a Si dangling bond (backed by two Si and one O) near the interface of HfO2/SiO2 on Si(001) (model 2), 0.5 Å into the Si from interface 1, the upper (001) face of Si against SiO2, total charge +1, reaction: Si-H + H on an anion → bare Si + H2
functional: DFT (r2SCAN)
remark: one path at one site in one model; the reactants have a lower arrangement; only H's modes are counted; the same calculation in HSE06 missed its lab check
ZPE correction to the forward barrier (H): -0.158 eV
ZPE correction to the forward barrier (D): -0.112 eV
ΔZPE‡_rev (H): 0.061 eV
ΔE_ZPE,rev (D): 0.043 eV
reaction ZPE change, products minus reactants, with ¹H: -0.219 eV
ΔE_ZPE (reaction, D): -0.155 eV